First-principles data

In2AlAsSb2 [Cm], Ge substituting for Al, 1 in 5 | WC | calculated maximum gap around the Fermi energy: 0.226 eV | calculated electronic gap between occupied and empty levels: 0.000 eV
NiCo2Fe2 (001) surface [#12], 10.9 Å thick | DFT (PBE) | N(E) within ~0.2 eV of E_F: 1.109 states/eV per atom | near-E_F spin polarization: -69.11 % | largest on-site spin moment: 2.888 μB